## K₂PdBr₅ in C2/m
r2SCAN+rVV10 results
volume per atom: 31.5 Å^3/atom

## Pd₁₃Ga₅ in C2/m
PBE results
elastic shear modulus: 53 GPa
Young's modulus: 143 GPa